{"compound": "calcite-type iron borate", "space_group": "#167", "system": "gap: own, wavelength: 1150, thickness: 200", "method": "r2SCAN+U with independent particles and r2SCAN+U's gap, at 1150 nm", "real part of the refractive index at 1150 nm (provided the direct gap exceeds the photon energy)": 2.20, "optical birefringence at λ = 1150 nm (provided ħω is below the direct bandgap)": 0.077}